{"compound": "PtLiH", "space_group": "P4/mmm", "method": "BEEF-vdW", "lowest zone-centre optic mode frequency (negative when imaginary) [cm^-1]": -425.0}
{"compound": "Al₃Zn₃Cu₃Ni₂Co", "space_group": "Cmm2", "method": "r2SCAN", "mean separation ⟨d⟩ between cobalt and its 8 closest neighbors [Å]": 2.462}
{"compound": "IrCuZn4Si2", "space_group": "P-6m2", "method": "HSEsol", "density of states N(E) averaged over approximately EF ± 0.2 eV [states/eV per atom]": 0.240}
{"compound": "ScHf3Zr2", "space_group": "P-62m", "method": "LDA", "density of states N(E) averaged over approximately EF ± 0.2 eV [states/eV per atom]": 0.717}
{"compound": "Cd₆MgO₇", "space_group": "Imm2", "method": "PBEsol", "heat of formation [eV atom⁻¹]": -1.23}
{"compound": "LaSF", "space_group": "R3̄m", "method": "r2SCAN", "average lattice thermal conductivity at room temperature [W/(m·K)]": 4.125, "lattice contribution to the thermal conductivity normal to the c axis at room temperature [W/(m·K)]": 4.558, "c-axis component of the lattice thermal conductivity tensor at room temperature [W/(m·K)]": 3.261, "mean κ_lat of the monoisotopic crystal at room temperature [W/(m·K)]": 4.129}
{"compound": "HfAu4Ag", "space_group": "C2/m", "method": "AM05", "computed band gap Eg [eV]": 0.00}
{"compound": "VAlO₄", "space_group": "Cmcm", "method": "HSE06+BSE", "EB of the lowest-lying direct exciton [eV]": 1.242, "spectral position of the lowest-energy bright exciton [eV]": 3.616, "index of refraction at 589 nm (excitons included)": 2.124}
{"compound": "Pt₄Ti", "space_group": "I4/m", "method": "SevenNet-l3i5 (machine-learned potential)", "heat of formation [eV atom⁻¹]": -0.73}
{"compound": "YPt5Te", "space_group": "P4/mmm", "method": "LDA", "volume [Å³ per atom]": 17.8}
{"compound": "AlZn₂YSi", "space_group": "Imm2", "method": "PBEsol", "compression modulus [GPa]": 94}
{"compound": "SnMg₂GeO₆", "space_group": "R3", "method": "r2SCAN", "volume [Å³ per atom]": 10.5}